Simulation summary

CoPt (space group Pmma, no. 51) by LDA (remark: not the ground state) -> theoretical E_gap 0.00 eV; vs experimental value: CoPt (P4/mmm): band gap 0 eV (metallic, no gap)
thortveitite-type indium germanate (space group C2/m, no. 12), (001) in-plane biaxial strain of +1.5% by r2SCAN+D3(BJ) -> lowest ω_opt(Γ) (< 0 if imaginary) 33.18 cm^-1, relative permittivity ε_r (electronic contribution, averaged over directions) 3.599, long-wavelength refractive index n_∞ averaged over polarisation directions 1.897
gallium arsenide (space group P4_2/mnm, no. 136) by rMGGAC -> theoretical E_gap 1.49 eV; vs experimental value: GaAs (sphalerite, F-43m): band gap 1.42 eV (298 K)
MnCo2Al4 (space group R-3m) by HSE06 (remark: not the ground state) -> volume 13.3 A^3/atom
Cs2F4Zn (space group I4/mmm, no. 139) by HSEsol+SOC (remark: doubtful) -> harmonic mean of the directional hole effective masses 4.022 m_e
CrB-type niobium monoboride, (001) in-plane biaxial strain of +0.8% by HSE06 -> mean density of states in a window of roughly ±0.2 eV centred on E_F 0.211 states/eV per atom, mean magnitude of the group velocity on the Fermi surface 6.466 10⁵ m/s, total energy per atom referenced to zero strain 2.796 meV/atom, mean in-plane stress σ_∥ (positive = tensile) 4.809 GPa
HfSiTi (space group Ima2, no. 46) by PBEsol (remark: without LO-TO splitting) -> highest Γ-point phonon frequency 401 cm^-1
Ge3Pb (space group C2/m, no. 12) by HSE06 -> mean density of states in a window of roughly ±0.4 eV centred on E_F 0.088 states/eV per atom